1. TiCdGa2 (P4/mmm): PBEsol second-order elastic constant C13 65.81 GPa, second-order elastic constant C33 188.5 GPa, second-order elastic constant C44 47.59 GPa, Poisson's ratio (Hill) 0.278, polycrystalline longitudinal sound velocity 4.840 km s⁻¹, transverse sound velocity v_t of the polycrystalline aggregate 2.684 km s⁻¹
2. Ta2IrCo3 (R-3m, no. 166): PBEsol second-order elastic constant C13 195.0 GPa, second-order elastic constant C33 390.2 GPa, second-order elastic constant C44 130.7 GPa, largest atomic spin magnetic moment 0.474 μB, Poisson's ratio (Hill) 0.295, polycrystalline longitudinal sound velocity 5.427 km s⁻¹
3. ordered CdBeS1.5Se0.5 (R3m, no. 160): PBEsol second-order elastic constant C13 46.77 GPa, second-order elastic constant C33 156.1 GPa, second-order elastic constant C44 20.96 GPa, Poisson's ratio (Hill) 0.330, polycrystalline longitudinal sound velocity 4.869 km s⁻¹, transverse sound velocity v_t of the polycrystalline aggregate 2.452 km s⁻¹
4. Pd3FeZn2 (P4/mmm, no. 123): PBEsol second-order elastic constant C13 153.8 GPa, second-order elastic constant C33 212.5 GPa, second-order elastic constant C44 101.8 GPa, largest atomic spin magnetic moment 3.055 μB, Poisson's ratio (Hill) 0.324, polycrystalline longitudinal sound velocity 5.100 km s⁻¹
5. NbNi2 (I4/mmm): PBEsol second-order elastic constant C13 152.5 GPa, second-order elastic constant C33 397.0 GPa, second-order elastic constant C44 79.57 GPa, Poisson's ratio (Hill) 0.364
6. ZrSn2S3Se3 (P3m1, no. 156): rVV10 second-order elastic constant C13 14.68 GPa, second-order elastic constant C33 35.57 GPa, second-order elastic constant C44 7.69 GPa, Poisson's ratio (Hill) 0.273
7. ordered Mg0.5Zn0.5Zr (P4mm, no. 99): PBEsol second-order elastic constant C13 62.66 GPa, second-order elastic constant C33 118.3 GPa, second-order elastic constant C44 53.78 GPa, orientationally averaged unscreened plasma frequency 3.952 eV, ω_p (basal plane) 4.383 eV, free-carrier plasma energy in the c direction 2.904 eV
8. ordered SrSe0.75Te0.25 (I4/mmm, no. 139): PBEsol second-order elastic constant C13 13.53 GPa, second-order elastic constant C33 101.5 GPa, second-order elastic constant C44 19.39 GPa, Poisson's ratio (Hill) 0.238, polycrystalline longitudinal sound velocity 4.066 km s⁻¹, transverse sound velocity v_t of the polycrystalline aggregate 2.384 km s⁻¹
9. Hf2CN4 (P-3m1, no. 164): LDA second-order elastic constant C13 128.5 GPa, second-order elastic constant C33 361.4 GPa, second-order elastic constant C44 11.24 GPa, Poisson's ratio (Hill) 0.425, polycrystalline longitudinal sound velocity 5.223 km s⁻¹, transverse sound velocity v_t of the polycrystalline aggregate 1.881 km s⁻¹
10. CaMg5P4 (P-3m1, no. 164): PBEsol second-order elastic constant C13 31.87 GPa, second-order elastic constant C33 101.6 GPa, second-order elastic constant C44 38.99 GPa, Poisson's ratio (Hill) 0.259, polycrystalline longitudinal sound velocity 6.839 km s⁻¹, transverse sound velocity v_t of the polycrystalline aggregate 3.899 km s⁻¹
11. InSiCN (P3m1, no. 156): LDA second-order elastic constant C13 87.34 GPa, second-order elastic constant C33 447.6 GPa, second-order elastic constant C44 77.50 GPa, Poisson's ratio (Hill) 0.261, H_V (empirical estimate) 15.76 GPa, polycrystalline longitudinal sound velocity 7.507 km s⁻¹
12. YScZr (I4mm, no. 107): PBEsol second-order elastic constant C13 47.52 GPa, second-order elastic constant C33 81.27 GPa, second-order elastic constant C44 40.75 GPa, orientationally averaged unscreened plasma frequency 3.433 eV, ω_p (basal plane) 3.700 eV, free-carrier plasma energy in the c direction 2.823 eV
13. Cs2CdCl2Br2 (I4/mmm, no. 139): HSE06 second-order elastic constant C13 8.75 GPa, second-order elastic constant C33 26.39 GPa, second-order elastic constant C44 3.79 GPa, Poisson's ratio (Hill) 0.308, polycrystalline longitudinal sound velocity 2.506 km s⁻¹, transverse sound velocity v_t of the polycrystalline aggregate 1.320 km s⁻¹
14. In2SbTe (P4/mmm, no. 123): PBEsol second-order elastic constant C13 26.19 GPa, second-order elastic constant C33 111.7 GPa, second-order elastic constant C44 18.82 GPa, Poisson's ratio (Hill) 0.306, polycrystalline longitudinal sound velocity 3.483 km s⁻¹, transverse sound velocity v_t of the polycrystalline aggregate 1.842 km s⁻¹
15. Hf2Mn3Ir (R-3m): HSE06 (remark: not the ground state) second-order elastic constant C13 69.66 GPa, second-order elastic constant C33 287.2 GPa, second-order elastic constant C44 92.85 GPa, largest atomic spin magnetic moment 3.763 μB, Poisson's ratio (Hill) 0.225, polycrystalline longitudinal sound velocity 4.650 km s⁻¹
16. PtCu2Ga (P4/mmm, no. 123): PBEsol second-order elastic constant C13 153.1 GPa, second-order elastic constant C33 229.5 GPa, second-order elastic constant C44 75.10 GPa, Poisson's ratio (Hill) 0.359, polycrystalline longitudinal sound velocity 4.573 km s⁻¹, transverse sound velocity v_t of the polycrystalline aggregate 2.145 km s⁻¹
17. KLi4NBr2 (R-3m, no. 166): HSE06 second-order elastic constant C13 15.54 GPa, second-order elastic constant C33 66.17 GPa, second-order elastic constant C44 21.72 GPa, Poisson's ratio (Hill) 0.269, polycrystalline longitudinal sound velocity 4.372 km s⁻¹, transverse sound velocity v_t of the polycrystalline aggregate 2.459 km s⁻¹
18. ZnAlPSe (R3m): PBEsol second-order elastic constant C13 42.68 GPa, second-order elastic constant C33 142.5 GPa, second-order elastic constant C44 32.87 GPa, Poisson's ratio (Hill) 0.287, polycrystalline longitudinal sound velocity 5.651 km s⁻¹, transverse sound velocity v_t of the polycrystalline aggregate 3.087 km s⁻¹
19. TlPbI3 (thallium lead iodide) (R-3, no. 148): r2SCAN second-order elastic constant C13 13.39 GPa, second-order elastic constant C33 17.19 GPa, second-order elastic constant C44 5.02 GPa, Poisson's ratio (Hill) 0.410, polycrystalline longitudinal sound velocity 1.845 km s⁻¹, transverse sound velocity v_t of the polycrystalline aggregate 0.721 km s⁻¹
20. MgCdSnS3 (P3m1, no. 156): PBEsol second-order elastic constant C13 54.92 GPa, second-order elastic constant C33 114.5 GPa, second-order elastic constant C44 37.48 GPa, Poisson's ratio (Hill) 0.303, polycrystalline longitudinal sound velocity 4.977 km s⁻¹, transverse sound velocity v_t of the polycrystalline aggregate 2.643 km s⁻¹
21. Zn2SeTe (P3m1): PBEsol second-order elastic constant C13 32.10 GPa, second-order elastic constant C33 110.2 GPa, second-order elastic constant C44 20.94 GPa, Poisson's ratio (Hill) 0.303, polycrystalline longitudinal sound velocity 4.010 km s⁻¹, transverse sound velocity v_t of the polycrystalline aggregate 2.130 km s⁻¹
22. ordered Cs0.5K0.5HI2 (I422, no. 97): LDA second-order elastic constant C13 9.47 GPa, second-order elastic constant C33 14.71 GPa, second-order elastic constant C44 3.07 GPa, Poisson's ratio (Hill) 0.361, polycrystalline longitudinal sound velocity 2.188 km s⁻¹, transverse sound velocity v_t of the polycrystalline aggregate 1.021 km s⁻¹
23. PbAgO2 (P4/mmm, no. 123): r2SCAN second-order elastic constant C13 54.86 GPa, second-order elastic constant C33 121.0 GPa, second-order elastic constant C44 19.80 GPa, Poisson's ratio (Hill) 0.337, polycrystalline longitudinal sound velocity 4.145 km s⁻¹, transverse sound velocity v_t of the polycrystalline aggregate 2.053 km s⁻¹
24. Sc2HfLi (P4/mmm, no. 123): HSE06 second-order elastic constant C13 27.17 GPa, second-order elastic constant C33 44.67 GPa, second-order elastic constant C44 23.10 GPa, Poisson's ratio (Hill) 0.290, polycrystalline longitudinal sound velocity 3.711 km s⁻¹, transverse sound velocity v_t of the polycrystalline aggregate 2.017 km s⁻¹
25. MgHfZn (I4mm, no. 107): HSE06 second-order elastic constant C13 52.60 GPa, second-order elastic constant C33 100.7 GPa, second-order elastic constant C44 67.12 GPa, Poisson's ratio (Hill) 0.245, polycrystalline longitudinal sound velocity 4.127 km s⁻¹, transverse sound velocity v_t of the polycrystalline aggregate 2.399 km s⁻¹
26. BaScPdCd (R3m, no. 160): HSE06 second-order elastic constant C13 19.56 GPa, second-order elastic constant C33 37.39 GPa, second-order elastic constant C44 10.43 GPa, Poisson's ratio (Hill) 0.335, polycrystalline longitudinal sound velocity 3.045 km s⁻¹, transverse sound velocity v_t of the polycrystalline aggregate 1.517 km s⁻¹
27. K2InH5 (P4/mmm, no. 123): PBEsol second-order elastic constant C13 9.01 GPa, second-order elastic constant C33 61.65 GPa, second-order elastic constant C44 9.31 GPa, Poisson's ratio (Hill) 0.252, polycrystalline longitudinal sound velocity 3.613 km s⁻¹, transverse sound velocity v_t of the polycrystalline aggregate 2.082 km s⁻¹
28. Cd2GeO4 (I-42m): AM05 second-order elastic constant C13 54.72 GPa, second-order elastic constant C33 50.89 GPa, second-order elastic constant C44 18.50 GPa, Poisson's ratio (Hill) 0.388, polycrystalline longitudinal sound velocity 3.841 km s⁻¹, transverse sound velocity v_t of the polycrystalline aggregate 1.641 km s⁻¹
29. K4LiI5 (R-3m): PBEsol second-order elastic constant C13 11.13 GPa, second-order elastic constant C33 22.59 GPa, second-order elastic constant C44 10.63 GPa, Poisson's ratio (Hill) 0.319, polycrystalline longitudinal sound velocity 2.512 km s⁻¹, transverse sound velocity v_t of the polycrystalline aggregate 1.296 km s⁻¹
30. CsKNaP (P-3m1, no. 164): PBEsol (remark: doubtful: it relaxed to a cell whose proportions differ from the given one's by over 8%) second-order elastic constant C13 7.85 GPa, second-order elastic constant C33 6.84 GPa, second-order elastic constant C44 9.58 GPa, Poisson's ratio (Hill) 0.210, polycrystalline longitudinal sound velocity 2.713 km s⁻¹, transverse sound velocity v_t of the polycrystalline aggregate 1.643 km s⁻¹
31. NbNi (P4/nmm, no. 129): HISS second-order elastic constant C13 168.3 GPa, second-order elastic constant C33 337.1 GPa, second-order elastic constant C44 103.0 GPa, Poisson's ratio (Hill) 0.332
32. Ba3OS2 (P-3m1, no. 164): LDA second-order elastic constant C13 43.07 GPa, second-order elastic constant C33 86.28 GPa, second-order elastic constant C44 38.96 GPa, Poisson's ratio (Hill) 0.307, polycrystalline longitudinal sound velocity 4.249 km s⁻¹, transverse sound velocity v_t of the polycrystalline aggregate 2.244 km s⁻¹